Simulation summary

Pca2_1 Hf$_{0.5}$Zr$_{0.5}$O$_{2}$:(La,Ti) with 6.25% La and 3.12% Ti on the cation sublattice and 1.56% charge-compensating V_O on the O sublattice (zero stress, one Zr$_{15}$Hf$_{14}$La$_{2}$TiO$_{63}$ special quasirandom structure (SQS)) was studied in r2SCAN+rVV10, where its average Born effective charge of La equals 4.32 e, its average Born effective charge of Hf equals 5.22 e, its average Born effective charge of Zr equals 5.34 e, its average Born effective charge of Ti equals 5.16 e and its average Born effective charge of O equals -2.65 e.
A Cl atom (in Cl4HOSi2; bonded to Si; one of 4 alike) of the adsorbed product of the step O-Si(SiCl3)Cl2* + H2O → O-Si(SiCl3)Cl(OH)* + HCl (earlier: Si2Cl6 binds at O-H and loses Cl as HCl; SiCl3 = trichlorosilyl) on amorphous InGaZnO$_{4}$ bearing 6.9 OH groups per square nanometer (surface coverage 0.86 nm⁻²) was studied in HSE06 ΔSCF on r2SCAN+rVV10 geometries (remark: not checked against measurements; one small patch, and a learned potential made the glass; the surface is metastable, as it has a lower form; the product may have lower forms), where its Cl 2p3/2 core-level shift with respect to Si-bound Cl in gaseous Si$_{2}$Cl$_{6}$ equals -1.27 eV.
Within optB88-vdW//rev-vdW-DF2, Mo(NH$_{3}$)Br$_{2}$* → Mo(NH$_{2}$)Br$_{2}$* + H* on the Mo/N-terminated β-Mo$_{2}$N(001) surface (remark: this method puts whole depositions too far uphill) is found to have an energy of reaction with all species adsorbed separately of -0.25 eV.
Within LAK on r2SCAN geometries, 3C-SiC (space group F-43m) with 1.56% of the Si atoms replaced by Al (7.6×10²⁰ cm⁻³) (neutral dopants in a periodic supercell, undoped r2SCAN lattice parameters, without SOC) (remark: not checked against measurements) is found to have a valence band maximum minus Fermi energy for the pristine crystal with an equal number of holes in the rigid-band picture of 0.099 eV and a D(E$_{F}$) for rigid bands of the pure host at matched hole density of 1.1e+22 per eV per cm³.
the gas-phase ion-pair formation e⁻ + Ni(MeCp)(OH) → Ni(MeCp)⁺ + OH⁻ + e⁻ was studied in r2SCAN-D4//ωB97X-D3(BJ) (remark: not checked against measurements; a ground state's spin is unsure), where its reaction threshold energy from thermochemistry at 0 K equals 9.17 eV.
gaseous ZnH(OtBu) (name: (tert-butoxo)hydridozinc) was studied in PBE0-D3(BJ)//ωB97X-D3(BJ) (remark: not checked against measurements; the ion is at best metastable), where its adiabatic electron affinity equals -0.05 eV and its anion VDE equals 1.05 eV.
Within r2SCAN, an O-site vacancy complexed with an interstitial H atom in beta-Ga$_{2}$O$_{3}$ (O site type: 3 × Ga at mean 1.91 Å, spin polarization 0 μB at q = +3 and 1 μB at q = +2, metastable minimum used for q = +3) (remark: it has rearranged away from the named sites; one charge is never the lowest (negative U); the pair isn't bound at some charges; one vibration describes it poorly; such values missed their lab check) is found to have a dimensionless Huang–Rhys coupling constant S for the defect relaxing in charge state +3 from its charge +2 geometry of 59, an effective phonon energy ħΩ in charge state +3, along the +3/+2 configuration coordinate of 24 meV and an effective phonon energy ħΩ in charge state +2, along the +3/+2 configuration coordinate of 28 meV.
Cl/Ru(0001) at 0.25 ML coverage was studied in r2SCAN+rVV10 (remark: the slab's magnetism may be an artefact; the added element's arrangement is assumed), where its E$_{vac}$ − E$_{F}$ equals 4.9 eV.
Within B2GP-PLYP-D3(BJ)//ωB97X-D3(BJ), the gas-phase dissociative electron attachment e⁻ + NbO(OMe)2 → Nb(OMe)2⁻ + O (remark: not checked against measurements; spin-contaminated) is found to have a reaction threshold energy from thermochemistry at 0 K of 6.95 eV.
Within a collision-limit estimate on ωB97M-V//PBE0-D3(BJ) with Lindemann falloff, the gas-phase reaction cyclo[CH2CH2CH2CHCH] → cyclo[CH2CHCH2CHCH] + H (remark: not checked against measurements) is found to have a common logarithm of an upper bound to k in s⁻¹ at 300 °C, N$_{2}$ bath gas at 100 Pa of -19.8.
A Ru dopant on an Al site in Ni-Al compound NiAl in No. 221 was studied in RPBE + defect scattering theory (remark: not checked against measurements), where its residual resistivity per atomic percent in the dilute limit equals 13.2 μΩ cm per at.%.
Within ωB97M-V//ωB97X-D3(BJ), gaseous YOCl (name: chlorooxoyttrium) (remark: not checked against measurements) is found to have a vertical IP of 9.31 eV, an ionization energy (adiabatic) of 8.80 eV, a vertical first electron affinity of 1.19 eV, an adiabatic electron affinity of 1.28 eV and an anion VDE of 1.34 eV.
the P21/c monoclinic phase of ZrO$_{2}$ with Sr dopants at 3.12% of cation sites and charge-neutralizing O vacancies at 1.56% of sites (coherent with the (001) plane of the polar phase at +3% biaxial strain, in its own most stable orientation, one SQS supercell (Zr$_{31}$SrO$_{63}$)) was studied in HSE06 on r2SCAN+rVV10 geometries (remark: not checked against measurements), where its calculated bandgap (counting any defect levels) equals 5.2 eV.
The initial uptake of MoCl5 after the inhibitor pyridine (100 Pa; a full layer wherever it stays) on Mo(110) (bare) vs. AlN(0001) (top Al atoms: 75% NH$_{2}$, 25% NH$_{3}$) (precursor gas at 10 Pa) was studied in transition-state theory on optB88-vdW//r2SCAN+rVV10 (no better than guessing on published processes) (remark: r2SCAN+rVV10 missed its lab check on sticking probabilities; first steps on ideal surfaces, not a film's selectivity; the limits are for a further step that takes 1 s or no time; this approach missed its lab check on selectivity; uptake on AlN may be too low; uptake on Mo(110) may be too high), where its lower limit of log10 r$_{uptake}$(Mo(110)) − log10 r$_{uptake}$(AlN) at 400 °C equals -3.3, its lower limit of log10 r$_{uptake}$(Mo(110)) − log10 r$_{uptake}$(AlN) at 550 °C equals -5.1, its upper limit of log10(R_Mo(110)/R_AlN) for uptake at 400 °C equals 3.4 and its upper limit of log10(R_Mo(110)/R_AlN) for uptake at 550 °C equals 3.6.
Within r2SCAN+rVV10//rev-vdW-DF2, Ta(CH$_{3}$)$_{3}$* → Ta(CH$_{3}$)$_{2}$* + CH$_{3}$* on Si-terminated TaSi$_{2}$(10-12) (remark: this method puts whole depositions too far uphill; the surface itself rearranges) is found to have an energy of reaction with all species adsorbed separately of -0.58 eV.
the gas-phase reaction Ga(guan) → Ga + guan (guan: N,N'-diisopropyl-2-dimethylamidoguanidinato) was studied in CCSD(T)//PBE0-D3(BJ) (remark: not checked against measurements; the program warned about an electronic state), where its ΔH$_{diss}$(298 K) of the bond equals 384.5 kJ mol⁻¹.